DFT results

Compound  Symmetry  System  Functional  Remark  Result
BiGeSbSe4  -  2D sheet, two monolayers stacked with a 180° twist, selenium above bismuth  rev-vdW-DF2  doubtful  workfunction 4.78 eV
CuInO2  P3m1  -  LDA  -  N(E) within ~0.4 eV of EF 0.377 states/eV per atom
CoFe2Ni  P-6m2  -  RPBE  -  net spin moment 1.84 Bohr magnetons per atom
S2Ta  -  2D sheet, bilayer, parallel stacking, S above subsurface S  rev-vdW-DF2  -  workfunction 5.29 eV
GeNi4PtSi2  Pmm2  periodic 1/1 multilayer  PET-OMat-S (machine-learned potential)  -  volume 12.4 Å³/atom
GeSi2  I41/amd  -  PBE0  -  calculated energy gap 1.75 eV
Bi2Se2Te  -  2D sheet  HSE06@PBE  -  calculated energy gap 1.67 eV
ordered Sn0.5Ge0.5S0.25Se0.75  Pm  periodic 4/4 multilayer  rev-vdW-DF2  -  enthalpy of formation -0.38 eV/atom